We ran r²SCAN+rVV10 on La-substituted Pbca ZrO$_2$ (antipolar orthorhombic), La/(all cations) = 6.25%, compensating O vacancy site fraction = 1.56% (epitaxially strained to the (111) plane of the polar phase at 0% biaxial strain, in its own lowest-energy orientation, single Zr$_{30}$La$_2$O$_{63}$ SQS) and found that its CN_eff(La) is 6.6, its average bond length l$_{av}$ of La is 2.393 angstrom, its CN_eff(Zr) is 6.7, its average bond length l$_{av}$ of Zr is 2.148 angstrom, its CN_eff(O) is 3.4 and its average bond length l$_{av}$ of O is 2.152 angstrom.